Crystal  Symmetry  System  Theory  ΔH relative to P63/m [meV atom⁻¹]
Sn3N4  Fd-3m  at 20 GPa  PBEsol  -506.4